Calculated properties

With r2SCAN meta-GGA, we obtain for IrSeSi (No. 14) an energy above the ground-state hull of 0.0 meV per atom, a cohesive energy of 5.42 eV atom⁻¹, a density ρ of 9.55 g/cc and a formation energy with SOC of -0.630 eV atom⁻¹.
With r2SCAN meta-GGA, we obtain for aluminum dissolved at low concentration in tetrapalladium sulfide (No. 114) (remark: it replaces S; with a chemical potential of -1.09 eV for the replaced atom) a ΔH<sub>sol</sub> (elemental solute reference) of -1.73 eV.
With r2SCAN meta-GGA, we obtain for the BaF<sub>6</sub>Ge<sub>2</sub> (001) surface (No. 15) (F termination above F and F) a scalar surface stress ½ Tr f (positive if tensile) of 0.2 N/m.
Calculations on SiTe (R-3m) with r²SCAN+rVV10 yield an E<sub>form</sub> of 0.05 eV atom⁻¹.